DFT results

r²SCAN gives CsLiMgS2 (No. 12) a lowest optical phonon at the zone centre (negative if imaginary) of 43.29 cm⁻¹. r²SCAN predicts that CdMg3S4 (No. 160) (under 0.5 GPa) has a lowest optical phonon at the zone centre (negative if imaginary) of 43.41 cm⁻¹.